Task: estimate the MACE-MPA-0 (machine-learned potential) result for K(Ba) in Ba2AuAg3Sn4 (#21) (on 1 of 6 sublattice sites).
Answer: substitution energy 1.47 eV

Task: estimate the MACE-MPA-0 (machine-learned potential) result for W(Pd) in pyrite-type PdSe2 (on 1 of 8 sublattice sites).
Answer: substitution energy 0.80 eV

Q: What does hybrid DFT (HSE06) give for Nb substituting for Pb (6-fold site) in Pb3O4 (P42/mbc) (1 in 12) (remark: doubtful: it includes the strain energy of another functional's geometry)?
A: The substitution energy is -6.32 eV.

Q: What does DFT (PBEsol) give for P substituting for Si (site 2 of 3) in GeSi7 (I-42m) (1 in 28)?
A: The substitution energy is 0.13 eV.

Q: What does DFT (PBEsol) give for B(C) (next to 1 Si, 2 Ti and 1 W) in WTi2SiC4 (#6) (on 1 of 16 sublattice sites)?
A: The substitution energy is 1.09 eV.

Task: estimate the DFT (PBEsol) result for Cl(B) in KB6 (#221) (on 1 of 24 sublattice sites).
Answer: substitution energy 0.85 eV

Q: What does optPBE-vdW give for Bi substituting for Nb in Ca5NbN4F2 (Amm2) (1 in 4) (remark: doubtful: it includes the strain energy of another functional's geometry)?
A: The substitution energy is 4.85 eV.

Task: estimate the rev-vdW-DF2 result for As substituting for S (next to 1 Hf and 2 Sn) in HfSn3S2Se6 (Pm) (1 in 4) (remark: doubtful: it includes the strain energy of another functional's geometry).
Answer: substitution energy 1.76 eV

Task: estimate the DFT (PBEsol) result for Zn substituting for Cu in Hf2CuAs4 (P-4m2) (1 in 4) (remark: doubtful).
Answer: substitution energy 0.38 eV

Q: What does r²SCAN+rVV10 give for Li(Ge) in rutile GeO2 (on 1 of 8 sublattice sites)?
A: The substitution energy is 6.41 eV.

Q: What does MS-B86bl give for Ge(N) (6-fold site) in wurtsalt ZnZrN2 (#156) (on 1 of 18 sublattice sites) (remark: doubtful: it includes the strain energy of another functional's geometry)?
A: The substitution energy is 3.50 eV.

Q: What does r²SCAN+rVV10 give for Fe(Ir) in ScHfIr2 (#123) (on 1 of 16 sublattice sites)?
A: The substitution energy is 1.83 eV.